harmonic transition-state theory on r²SCAN+rVV10//rev-vdW-DF2 run on surface step Al(acac)(CH3)2* → Al(CH3)2* + acac* on the ruthenium (10-11) surface, acac: acetylacetonate (remark: the same calculation in rev-vdW-DF2 missed its lab check on barriers; the path may rise further; only an estimate, as no saddle converged) finished: 200 °C forward rate constant, log10(k/s⁻¹) = -4.7, 300 °C forward rate constant, log10(k/s⁻¹) = -1.4, 400 °C forward rate constant, log10(k/s⁻¹) = 1.0, log10 of the reverse reaction rate per site in s⁻¹ at unit coverages and 300 °C = 2.4, log10 of the fraction of gas-phase collisions with the surface that lead to reaction at 300 °C = 0.0
harmonic transition-state theory on RPBE//rev-vdW-DF2 run on HCOOH(ads) → COOH(ads) + H(ads) on acetylacetonate-covered Rh(111) (1.9 ligands/nm²), 1.57 nm² cell, acac: acetylacetonate finished: 200 °C forward rate constant, log10(k/s⁻¹) = 6.2, 300 °C forward rate constant, log10(k/s⁻¹) = 7.3, 400 °C forward rate constant, log10(k/s⁻¹) = 8.1, log10 of the reverse reaction rate per site in s⁻¹ at unit coverages and 300 °C = 1.7